GAM run on HfTaSe₂Te₂ (space group Cm, #8), atomically thin sheet, 1-layer-thick film finished: density of states within about 0.2 eV of the Fermi level = 0.481 states/eV per atom
DFT-PBEsol run on Y₃GaSi₃ (space group Imm2, #44) finished: volume = 20.4 Å³/atom
DFT-PBEsol run on ZrHgS₂ (space group C2/c, #15), (100) slab, 6.2 Å thick finished: electron affinity = 4.57 eV
r²SCAN+D3(BJ) run on silicon phosphide (space group R-3m, #166), atomically thin sheet, thickness of 3 layers finished: cleavage energy = 0.34 J/m2